Computed values

Compound & Space group & Method & Remark & Result \\
\hline
Ca2MgMoN4 & Pmn21 & DFT-r2SCAN & - & electron effective mass for density of states calculations 3.7 m₀; N_c at 300 K 1.8e+20 cm⁻³; energy offset of the second conduction band from the first 0.19 eV; hole effective mass m_h* 2.5 m₀; m_dh* 3.3 m₀; N_v at 300 K 1.5e+20 cm⁻³ \\
Ba2ScAlSe5 & Cmc21 & r2SCAN+rVV10 & - & rigidity modulus 22.7 GPa; modulus of elasticity in tension 57.9 GPa; Poisson's ratio σ 0.28; crystal density 4.90 g/cc; bulk modulus of elasticity 42.3 GPa; A_U 0.91 \\
triclinic CuZnP₂O₇ & #2 & r2SCAN+U & - & E_form -2.09 eV atom⁻¹ \\
tetragonal Mn-Pt-Zn compound MnPt₅Zn₄ & #123 & DFT-r2SCAN & metallic, and in good metals electrons carry most of the heat & Pugh's ductility index (B/G) 2.58; compressional wave velocity 4.42 km/s; v_t 2.23 km/s; average sound velocity 2.50 km/s; θ_D 307 K; minimum lattice contribution to the thermal conductivity 0.84 W/m-K \\
Ba3Gd4O9 & R32 & DFT-r2SCAN & - & magnetization M 0.00 Bohr magnetons per atom \\
tetragonal lanthanum yttrium antimonide La₄YSb₅ & #87 & r2SCAN+rVV10 & - & absorption cross section per unit volume of a small sphere in water from 400 to 700 nm 12 μm²/μm³; absorption cross section per unit volume of a small sphere in water from 700 to 1350 nm 4.9 μm²/μm³ \\
monoclinic Cs₂NaPO₄ & #11 & DFT-HSE06 & - & computed minimum vertical gap between the valence and conduction bands 6.22 eV; computed band gap with SOC 6.23 eV \\
ScNiCu2 & I-4m2 & DFT-r2SCAN & - & real part of the dielectric function at 633 nm 2.9; imaginary part of the dielectric function at 633 nm 25 \\
K3CdMn2F9 & P-3m1 & r2SCAN+U & - & magnetization M 0.00 Bohr magnetons per atom \\
cubic Y₂GeSe₄ & #227 & r2SCAN+rVV10 & - & mean Bader charge on yttrium atoms 1.95 e; mean Bader charge on germanium atoms 0.82 e; mean Bader charge on selenium atoms -1.18 e \\
trigonal cobalt chromium telluride CoCr₄Te₈ & #164 & DFT-r2SCAN & - & N(E_F) 0.33 per eV per atom \\
monoclinic rubidium cerium plutonium sulfide Rb₃Ce₂PuS₆ & #12 & r2SCAN+rVV10 & - & E above hull 0.0 meV/atom; cohesive energy 4.85 eV atom⁻¹; crystal density 4.61 g/cc; energy of formation including the spin-orbit interaction -2.062 eV atom⁻¹ \\
monoclinic ordered K₁.₅Na₀.₅CeS₃ & #12 & r2SCAN+rVV10 & - & electric field gradient (EFG) V_zz at sodium nuclei 0.39 ×10²¹ V/m²; electric field gradient asymmetry η at the sodium nucleus 0.24; magnitude of the Na quadrupole coupling constant 0.986 MHz; max. NQR freq. (Na) 0.498 MHz; electric field gradient (EFG) V_zz at cerium nuclei 4.87 ×10²¹ V/m²; electric field gradient asymmetry η at the cerium nucleus 0.11 \\
tetragonal molybdenum iron boride Mo₂FeB₂ & #127 & DFT-r2SCAN & - & largest on-site spin moment (sphere-integrated) 2.55 μ_B; energy by which the best altermagnetic configuration is favored over the best non-altermagnetic one -21 meV per magnetic atom \\
YBiTeO6 & P-31c & DFT-r2SCAN & - & mean Bader charge on yttrium atoms 2.27 e; mean Bader charge on bismuth atoms 2.08 e; mean Bader charge on tellurium atoms 3.41 e; mean Bader charge on oxygen atoms -1.29 e \\
monoclinic KFe(SO₄)₂·H₂O & #11 & r2SCAN+U & - & bulk modulus B 33 GPa \\